Ra2Ca2P2O (space group I4/mmm) was studied in HSE06, where its calculated VBM–CBM gap equals 1.18 eV.
LiVOsGe (space group F-43m) was studied in r²SCAN, where its conduction-band effective mass equals 0.64 m₀.
Within r2SCAN+U, Cs2LiCeBr6 (space group Fm-3m) is found to have an occupied Br 4p band centre relative to the VBM of -2.37 eV.
Ra2YbAg5S6 (space group C2/m) was studied in r²SCAN, where its DOS at the Fermi level equals 0.42 per eV per atom.
Ti2Pt2Cu2ZnAl (space group P-4m2) was studied in r²SCAN, where its absorptive part of the interband relative permittivity at 3 eV equals 11 and its absorptive part of the interband relative permittivity at 5 eV equals 10.
Within r²SCAN, PtAg4Au3 (space group C2/m) is found to have a mean Bader charge on platinum atoms of -0.29 e, a mean Bader charge on silver atoms of 0.18 e and a mean Bader charge on gold atoms of -0.15 e.
Within r2SCAN+U, NaCa3Mg3FeSi8O24 (space group P2) is found to have a nearest-neighbour Si–O distance of 1.58 Å, a nearest-neighbour Fe–O distance of 1.95 Å, a nearest-neighbour Mg–O distance of 2.04 Å, a nearest-neighbour Ca–O distance of 2.33 Å and a nearest-neighbour Na–O distance of 2.38 Å.
Within r²SCAN, SmTbN2 (space group R-3m) is found to have a mean atomic volume of 15.5 Å³/atom.
Within r2SCAN+rVV10, AsSe5 (space group Cm) is found to have a number of 4s electrons per arsenic atom in filled states of 1.8, an occupied As 4s band center relative to the Fermi level of -10.79 eV, a number of 4p electrons per arsenic atom in filled states of 2.8, a number of 4p electrons per selenium atom in filled states of 4.1 and an occupied Se 4p band center relative to the Fermi level of -3.21 eV.
AgHBr (space group Fmmm) was studied in r2SCAN+rVV10, where its mean atomic volume equals 21.6 Å³/atom.
Within r2SCAN+rVV10, InSb3F18 (space group P-3c1) is found to have an In-site Vzz of -2.50 ×10²¹ V/m², an EFG asymmetry parameter η at the In site of 0.00, a size of the In NMR quadrupolar coupling CQ of 46.6 MHz, a highest NQR transition frequency for In of 7.77 MHz, a Sb-site Vzz of -10.2 ×10²¹ V/m² and an EFG asymmetry parameter η at the Sb site of 0.77.
TiRh2Cu (space group Pmmn) was studied in r²SCAN, where its color coordinate L* equals 81, its a* (CIELAB colour) equals -5, its b* equals -3 and its CIELAB chroma C* equals 6.
Y2MnC4 (space group P-1) was studied in r²SCAN, where its number of 4d electrons per yttrium atom in filled states equals 1.9, its occupied Y 4d band center relative to the Fermi level equals -3.70 eV, its number of 3d electrons per manganese atom in filled states equals 5.7, its occupied Mn 3d band center relative to the Fermi level equals -2.49 eV, its number of 2p electrons per carbon atom in filled states equals 3.2 and its occupied C 2p band center relative to the Fermi level equals -4.89 eV.
K2CdNpSe4 (space group P2/m) was studied in r2SCAN+rVV10, where its electron effective mass mn* (density of states) equals 13 m₀, its effective DOS Nc (T = 300 K) equals 1.2e+21 cm^-3, its energy distance to the next-lowest conduction band with the same spin orientation equals 0.04 eV, its effective mass of holes equals 1.1 m₀, its valence-band density-of-states effective mass equals 1.9 m₀ and its valence-band effective DOS at 300 K equals 6.6e+19 cm^-3.
CoRu4Ir4 (space group I4/mmm) was studied in r²SCAN, where its dNN(Ru–Ru) equals 2.62 Å, its dNN(Ir–Ir) equals 2.67 Å and its nearest-neighbour Co–Ir distance equals 2.68 Å.
NaLaScNbO6 (space group C2/m) was studied in r²SCAN, where its number of 5d electrons per lanthanum atom in filled states equals 1.1, its occupied La 5d band centre relative to the VBM equals -2.36 eV, its number of 4f electrons per lanthanum atom in filled states equals 0.2, its occupied La 4f band centre relative to the VBM equals -1.33 eV, its number of 3d electrons per scandium atom in filled states equals 1.2 and its occupied Sc 3d band centre relative to the VBM equals -2.52 eV.
Na5BaTaP4 (space group Cc) was studied in r2SCAN+rVV10, where its size of the Ta NMR quadrupolar coupling CQ equals 396 MHz and its highest NQR transition frequency for Ta equals 84.6 MHz.
La6Bi2PTe3 (space group C2/m) was studied in r2SCAN+rVV10, where its occupied Te 5p band center relative to the Fermi level equals -3.71 eV.
Within r²SCAN, the 151Eu Mössbauer spectrum of Eu5Ta4O15 (space group P-3m1) is found to have a mean isomer shift δ with respect to EuF3 of -13.1 mm/s.
Within r2SCAN+rVV10, C12H12CdCl2N2O2 (space group P-1) is found to have an effective mass of electrons at an angle of 7° to the normal of the (100) plane of 1.4 m₀, a me* at 7° from [011] of 3.6 m₀ and a me* at 9° from [01−1] of 8.6 m₀.
Ca3ScNi8 (space group R3m) was studied in r²SCAN, where its number of 3d electrons per scandium atom in filled states equals 1.9, its occupied Sc 3d band center relative to the Fermi level equals -2.22 eV, its number of 3d electrons per nickel atom in filled states equals 9.0 and its occupied Ni 3d band center relative to the Fermi level equals -1.79 eV.
Within r2SCAN+rVV10, C10H8I2N2Zn (space group C2/c) is found to have a number of 2p electrons per nitrogen atom in filled states of 3.7, an occupied N 2p band centre relative to the VBM of -4.94 eV, a number of 1s electrons per hydrogen atom in filled states of 0.7, an occupied H 1s band centre relative to the VBM of -6.14 eV, a number of 3d electrons per zinc atom in filled states of 10 and an occupied Zn 3d band centre relative to the VBM of -5.40 eV.
Within HSE06, Mg3Hg2Se5 (space group I-4m2) is found to have a calculated minimum direct energy gap of 1.45 eV, a calculated band gap including spin-orbit coupling of 1.34 eV and a calculated SOC-corrected minimum direct gap of 1.34 eV.
Ba3Ag4Al2 (space group C2/m) was studied in r²SCAN, where its worst-axis ρ0λ equals 48.3 ×10⁻¹⁶ Ω m².
Within r2SCAN+rVV10, Ag2MnGeSe4 (space group Pmn21) is found to have a nearest-neighbour Ge–Se distance of 2.36 Å, a nearest-neighbour Mn–Se distance of 2.50 Å and a nearest-neighbour Ag–Se distance of 2.59 Å.
Within r2SCAN+U+rVV10, Fe2PdBr8 (space group C2/m) is found to have a mean Bader charge on iron atoms of 1.40 e, a mean Bader charge on palladium atoms of 0.51 e and a mean Bader charge on bromine atoms of -0.41 e.
K4ReO4 (space group C2/m) was studied in r²SCAN, where its ΔEf equals -1.61 eV per atom.
The 193Ir Mössbauer spectrum of Ca2ScIrO6 (space group P21/c) was studied in r²SCAN, where its Ir Mössbauer shift δ (w.r.t. Ir metal) equals -0.10 mm/s.
Within r²SCAN, AgAuZn5 (space group P4/mmm) is found to have a spectral width of the indefinite-permittivity range of 0.00 eV and an interband ε2 averaged over 800–2500 nm of 37.
Within HSE06, MnTiS4 (space group P2/m) is found to have a calculated minimum direct energy gap of 0.71 eV.
Within HSE06, Rb3Co2PaO6 (space group C2/m) is found to have a calculated minimum direct energy gap of 3.98 eV and a calculated band gap including spin-orbit coupling of 3.84 eV.
Within r²SCAN, alpha-ZrF4 is found to have a number of 4d electrons per zirconium atom in filled states of 1.4, an occupied Zr 4d band centre relative to the VBM of -3.52 eV, a number of 2p electrons per fluorine atom in filled states of 5.5 and an occupied F 2p band centre relative to the VBM of -2.12 eV.